Computed values

Q: What does PBEsol on HSE06 geometries give for Ir on Ga's site in InGaZnO4 in P2/m (Ga and Zn ordered in rows, charge +1, spin 1/2, about Cs symmetry, nucleus: Zn with 4 O at 1.95 to 2.05 Å, 3.45 Å from the atom with the most spin, mean of 2 alike) (remark: the isotropic part lacks core polarization)?
A: The ⁶⁷Zn Fermi contact parameter a is 11.8 MHz and the b(⁶⁷Zn) (hyperfine convention A∥ = a + 2b) is 1.38 MHz.

Q: What does DD-PBE0 on HSE06 geometries give for Sn on Zn's site next to a vacancy of Zn in wurtzite ZnO in P63mc (charge +2, spin 1, about Cs symmetry, nucleus: Zn with 4 O at 1.94 to 2.02 Å, 2.02 Å from the atom with the most spin, mean of 2 alike) (remark: the isotropic part lacks core polarization)?
A: The ⁶⁷Zn Fermi contact parameter a is -8.69 MHz and the b(⁶⁷Zn) (hyperfine convention A∥ = a + 2b) is 1.08 MHz.

Q: What does r2SCAN on HSE06 geometries give for Zn on Si's site next to interstitial C in diamond cubic Si in Fd-3m (charge -1, spin 1/2, about C2v symmetry, nucleus: Zn with 1 C at 1.94 Å and 2 Si at 2.29 Å, part of the defect, 1.94 Å from the atom with the most spin) (remark: a lower, rearranged state exists; the isotropic part lacks core polarization)?
A: The ⁶⁷Zn Fermi contact parameter a is -19.3 MHz and the b(⁶⁷Zn) (hyperfine convention A∥ = a + 2b) is -2.16 MHz.